DFT results

Cu$_3$Ti (#225); r2SCAN; density of states within about 0.2 eV of the Fermi level: 0.719 states/eV per atom; mean Fermi velocity: 3.447 10⁵ m/s
MAX-phase Zr$_2$InN, (0001) biaxial strain, ε$_∥$ = +1.5%, ε$_⊥$ = 0; WC; density of states within about 0.2 eV of the Fermi level: 0.445 states/eV per atom
SrScZn$_2$Ga$_2$ (#164), in the SrYZn$_2$Ga$_2$ lattice; TM; density of states within about 0.2 eV of the Fermi level: 0.442 states/eV per atom
Hf3TaC4 (Pmmm); LDA; density of states within about 0.2 eV of the Fermi level: 0.201 states/eV per atom
InAl$_3$N$_2$P$_2$ (#156); PBEsol; density of states within about 0.2 eV of the Fermi level: 0.100 states/eV per atom; shear modulus (Hill average): 45.99 GPa; Young's modulus (Hill average): 120.6 GPa; elastic constant C11: 157.8 GPa; elastic constant C12: 70.21 GPa; elastic constant C13: 69.71 GPa
Ta$_2$NbSn$_2$ (#127); r2SCAN; density of states within about 0.2 eV of the Fermi level: 0.611 states/eV per atom
Mo3RuCN3 (Pm); r2SCAN; density of states within about 0.2 eV of the Fermi level: 0.354 states/eV per atom
TaW$_2$Mo$_5$ (#139); PBEsol; density of states within about 0.2 eV of the Fermi level: 0.490 states/eV per atom; shear modulus (Hill average): 127.1 GPa; Young's modulus (Hill average): 331.4 GPa; elastic constant C11: 448.0 GPa; elastic constant C12: 223.9 GPa; elastic constant C13: 175.3 GPa